{"compound": "TiNbNi₁₄", "space_group": "No. 123", "method": "r2SCAN", "avg. Bader vol. (Ti) [Å^3]": 8.8, "avg. Bader vol. (Nb) [Å^3]": 11.9, "avg. Bader vol. (Ni) [Å^3]": 11.3}
{"compound": "K₂MgMo₂O₈·2H₂O", "space_group": "No. 2", "method": "r2SCAN + SOC", "spin-splitting energy ΔE (VB) [meV]": 0.00, "spin-splitting parameter α of the valence band [eV Å]": 0.00, "spin-orbit-induced spin splitting in the conduction band [meV]": 0.00, "spin-splitting coefficient αCB [eV Å]": 0.00}